Simulation summary

Calculations on Br2CdI (No. 2) with r2SCAN+rVV10 yield a volume of 34.5 Å³/atom.
With r2SCAN, we obtain for BaNiZnGa2 (P4/mmm) a volume of 20.9 Å³/atom.
With r2SCAN+rVV10, we obtain for Ag6InCl12 (R-3) a volume of 23.4 Å³/atom.
Calculations on CrMo5W4 (No. 123) with r2SCAN yield a volume of 15.4 Å³/atom.
Calculations on AuCl8H2Tl (No. 2) with r2SCAN+rVV10 yield a volume of 24.6 Å³/atom.
Calculations on CuPSe5Ti (No. 2) with r2SCAN+rVV10 yield a volume of 23.9 Å³/atom.
With r2SCAN, we obtain for Rh4Sn2Sr (No. 136) a volume of 19.1 Å³/atom.
Calculations on NaNi2S3 (No. 164) with r2SCAN yield a volume of 18.2 Å³/atom.